DFT results

Compound; System; Method; ⟨d(Li)⟩ in the domain interior [angstrom]; Mean Li bond length at the domain wall [angstrom]; Mean bond length about Li atoms at the energy maximum along the wall-migration path [angstrom]
the 180° domain wall on (11-20) in wurtzite LiI; the armchair inversion boundary; r²SCAN+rVV10; 2.752; 2.754; 2.744